{"formula": "(SF3)(BF4)", "sg": "P3_1", "case": "(10-10) surface plane", "xc": "r2SCAN+rVV10", "remark": "perhaps lowered by a distortion", "surface energy [J m⁻²]": 0.18}
{"formula": "NdPdSb2", "sg": "P4/nmm", "case": "(001) surface plane", "xc": "r²SCAN", "surface energy [J m⁻²]": 0.80}
{"formula": "Zr3Te4", "sg": "P-3m1", "xc": "r2SCAN+D4", "volume [Å³/atom]": 26.8}
{"formula": "Hg3Zn3Se2S4", "sg": "P-4m2", "xc": "r²SCAN", "incompressibility [GPa]": 64}
{"formula": "CdMnO2", "sg": "I-42d", "xc": "r2SCAN+U", "largest site-resolved magnetic moment [μ_B]": 4.02, "J_s [T]": 0.00, "magnetic energy difference ΔE = E_other − E_FM (lowest-energy other order) [meV per magnetic atom]": -61}
{"formula": "Cs2Cr3Te4", "sg": "C2/c", "xc": "r²SCAN", "incompressibility [GPa]": 15}
{"formula": "Al2TiO5", "sg": "Cc", "xc": "HSE06", "theoretical electronic band gap [eV]": 4.97}
{"formula": "Ru3OsSi4", "sg": "R3", "xc": "r²SCAN", "modulus of elasticity in shear [GPa]": 110, "E [GPa]": 285}